Calculated properties

HSE run on BSiGeAs (I212121), 1 + 1 superlattice finished: mean interatomic distance between germanium and its 2 nearest neighbouring atoms = 2.085 Å
r²SCAN run on Ag2 Au2 Ge1 O4 Sn1 (C2, monoclinic), 1/1 superlattice finished: mean interatomic distance between germanium and its 2 nearest neighbouring atoms = 1.916 Å, mean interatomic distance between tin and its 2 nearest neighbouring atoms = 2.123 Å